Simulation summary

| compound | space group | method | result |
|---|---|---|---|
| tetragonal Ti3TaN4 | I4/mmm, tetragonal | r2SCAN meta-GGA | volume per atom 9.8 Å³/atom |
| W7Ge | P4/mmm | r2SCAN meta-GGA | E_f 0.16 eV per atom |
| trigonal Ca3In2S4 | P-3m1, trigonal | r2SCAN+rVV10 | magnetization M 0.00 Bohr magnetons per atom |
| cubic Ni2TiSb | Fm-3m, cubic | r2SCAN meta-GGA | density ρ 8.51 g/cm3; E_hull (compound itself excluded from the hull) 197 meV per atom; E_coh 4.49 eV per atom; total density of states (TDOS) at EF 0.46 per eV per atom |